Calculated properties

Crystal; Space group; System; Theory; Adhesion work on the Pd(001) surface (r2SCAN meta-GGA) [J m-2]; Wetting ratio W_ad/2γ with Pd(001) (r²SCAN); Interface energy γ_int with the (001) face of palladium from r²SCAN [J m-2]
La3BiO6; P21/m; partner: Pd(001); r²SCAN; 0.50; 0.14; 1.98